We ran BEEF-vdW on rev-vdW-DF2 geometries on an ordered monolayer of the alcohol C18H38O (R-OH → RO* + ½ H2, R = octadecyl) on bare Co(0001) substrate (remark: not checked against measurements; a small difference, which magnifies errors) and found that its ΔE per added molecule (3.81 → 4.76 molecules/nm², ΔE < 0 favorable) is -0.6 eV and its ΔE per added molecule (4.76 → 5.44 molecules/nm², ΔE < 0 favorable) is -0.4 eV.

We ran BEEF-vdW on rev-vdW-DF2 geometries on an ordered monolayer of the carboxylic acid C13H26O2 (R-COOH → RCOO* + H*, R = dodecyl, H* on a surface anion) on clean (001) surface of monoclinic ZrO<sub>2</sub> (remark: not checked against measurements; the surface may rebuild to a lower form; a small difference, which magnifies errors; at one density or more, includes a rearrangement of the surface) and found that its ΔE per added molecule (2.48 → 3.73 molecules/nm², ΔE < 0 favorable) is -2.1 eV.

When an ordered monolayer of the carboxylic acid C9H18O2 (R-COOH → RCOO* + ½ H2, R = octyl) on bare WC(0001), ending in W is calculated with BEEF-vdW on rev-vdW-DF2 geometries (remark: not checked against measurements; a small difference, which magnifies errors; at one density or more, a carboxylate has bent over, and binds through its carbon too), the ΔE per added molecule (3.90 → 4.55 molecules/nm², ΔE < 0 favorable) is -1.1 eV and the ΔE per added molecule (4.55 → 5.47 molecules/nm², ΔE < 0 favorable) is -2.9 eV.

We ran r2SCAN+rVV10 on rev-vdW-DF2 geometries on an ordered monolayer of the silanetriol C4H12O3Si (O-H* + R-Si(OH)3 → O-Si(OH)2R* + H2O, R = butyl) on hydroxylated rutile SnO2(110), with 4.7 terminal OH and 4.7 bridging OH per nm² (remark: not checked against measurements; sensitive to the slab's thickness; the silanes aren't cross-linked; a small difference, which magnifies errors; at one density or more, includes a rearrangement of the surface) and found that its ΔE per added molecule (3.11 → 4.66 molecules/nm², ΔE < 0 favorable) is -0.4 eV.

When an ordered monolayer of the phosphonic acid C6H2F5O3P (R-PO(OH)2 → RPO3H* + ½ H2, R = pentafluorophenyl) on bare Ir(111) substrate is calculated with BEEF-vdW on rev-vdW-DF2 geometries (remark: not checked against measurements; a thicker slab probably binds a little more strongly; a small difference, which magnifies errors), the ΔE per added molecule (2.62 → 3.14 molecules/nm², ΔE < 0 favorable) is -1.2 eV and the ΔE per added molecule (3.14 → 3.93 molecules/nm², ΔE < 0 favorable) is -1.8 eV.

We ran optB88-vdW on rev-vdW-DF2 geometries on an ordered monolayer of the phosphonic acid C6H7O3P (R-PO(OH)2 → RPO3H* + ½ H2, R = phenyl) on clean NiAl(110) surface (remark: not checked against measurements; a small difference, which magnifies errors) and found that its ΔE per added molecule (3.46 → 4.33 molecules/nm², ΔE < 0 favorable) is -2.8 eV.

When an ordered monolayer of the carboxylic acid C9H18O2 (R-COOH → RCOO* + H*, R = octyl, H* on a surface anion) on bare RuO2(110) is calculated with rev-vdW-DF2 (remark: not checked against measurements; r2SCAN+rVV10's magnetism here may be an artefact; a small difference, which magnifies errors; at one density or more, without spin, though the layer may be magnetic), the ΔE per added molecule (2.55 → 3.40 molecules/nm², ΔE < 0 favorable) is -2.0 eV.

We ran BEEF-vdW on rev-vdW-DF2 geometries on an ordered monolayer of the carboxylic acid C19H38O2 (R-COOH → RCOO* + H*, R = octadecyl, H* on a surface anion) on bare tetragonal SrTiO3(001), SrO-ended (remark: not checked against measurements; a small difference, which magnifies errors) and found that its ΔE per added molecule (3.30 → 4.95 molecules/nm², ΔE < 0 favorable) is -2.3 eV.

When an ordered monolayer of the phosphonic acid C11H25O3P (R-PO(OH)2 → RPO3H* + H*, R = undecyl, H* on a surface anion) on clean rutile TiO<sub>2</sub>(110) is calculated with optB88-vdW on rev-vdW-DF2 geometries (remark: not checked against measurements; sensitive to the slab's thickness; a small difference, which magnifies errors; at one density or more, not every molecule is bonded to the surface; at one density or more, protons moved, so the layer isn't quite the equation's product), the ΔE per added molecule (3.49 → 5.23 molecules/nm², ΔE < 0 favorable) is -2.3 eV.

When an ordered monolayer of the aminosilane C10H17NSi (O-H* + R-SiMe2(NMe2) → O-SiMe2R* + HNMe2, R = phenyl) on hydroxylated α-Al2O3(1-102), with 4.1 terminal OH and 4.1 bridging OH per nm² is calculated with r2SCAN+rVV10 on rev-vdW-DF2 geometries (remark: not checked against measurements; a small difference, which magnifies errors), the ΔE per added molecule (2.05 → 2.74 molecules/nm², ΔE < 0 favorable) is -0.4 eV.

When an ordered monolayer of the phosphonic acid C8H19O3P (R-PO(OH)2 → RPO3H* + ½ H2, R = octyl) on bare Pd(111) substrate is calculated with rev-vdW-DF2 (remark: not checked against measurements; r2SCAN+rVV10's magnetism here may be an artefact; a small difference, which magnifies errors; at one density or more, without spin, though the layer may be magnetic), the ΔE per added molecule (3.81 → 4.36 molecules/nm², ΔE < 0 favorable) is -1.0 eV.

We ran BEEF-vdW on rev-vdW-DF2 geometries on an ordered monolayer of the amine C4H11N (R-NH2 → RNH2*, R = butyl) on clean AlN(10-10) surface (remark: not checked against measurements; a small difference, which magnifies errors; at one density or more, protons moved, so the layer isn't quite the equation's product) and found that its ΔE per added molecule (2.59 → 3.24 molecules/nm², ΔE < 0 favorable) is -2.4 eV and its ΔE per added molecule (3.24 → 4.32 molecules/nm², ΔE < 0 favorable) is -2.3 eV.

When an ordered monolayer of the phosphonic acid C11H25O3P (R-PO(OH)2 → RPO3H* + ½ H2, R = undecyl) on bare Al(111) substrate is calculated with BEEF-vdW on rev-vdW-DF2 geometries (remark: not checked against measurements; a thicker slab binds a little more weakly; a small difference, which magnifies errors), the ΔE per added molecule (3.63 → 4.15 molecules/nm², ΔE < 0 favorable) is -2.5 eV and the ΔE per added molecule (4.15 → 4.84 molecules/nm², ΔE < 0 favorable) is -1.2 eV.

We ran optB88-vdW on rev-vdW-DF2 geometries on an ordered monolayer of the phosphonic acid C6H7O3P (R-PO(OH)2 → RPO3H* + ½ H2, R = phenyl) on bare CoSi2(111), ending in a Si-Co-Si trilayer (remark: not checked against measurements; a small difference, which magnifies errors; at one density or more, a proton has passed between the heads, so the equation gives their average form; at one density or more, includes a rearrangement of the surface) and found that its ΔE per added molecule (3.28 → 4.10 molecules/nm², ΔE < 0 favorable) is -2.6 eV.

We ran BEEF-vdW on rev-vdW-DF2 geometries on an ordered monolayer of the alcohol C10H5F17O (R-OH → RO* + ½ H2, R = 1H,1H,2H,2H-perfluorodecyl) on bare Rh(111) (remark: not checked against measurements; a small difference, which magnifies errors) and found that its ΔE per added molecule (2.30 → 2.68 molecules/nm², ΔE < 0 favorable) is -2.0 eV and its ΔE per added molecule (2.68 → 3.22 molecules/nm², ΔE < 0 favorable) is -0.5 eV.

We ran rev-vdW-DF2 on an ordered monolayer of the sulfonic acid C6H6O3S (R-SO3H → RSO3* + ½ H2, R = phenyl) on bare Au(111) substrate (remark: not checked against measurements; without the herringbone reconstruction; a small difference, which magnifies errors) and found that its ΔE per added molecule (3.43 → 3.92 molecules/nm², ΔE < 0 favorable) is -1.0 eV and its ΔE per added molecule (3.92 → 4.58 molecules/nm², ΔE < 0 favorable) is -1.2 eV.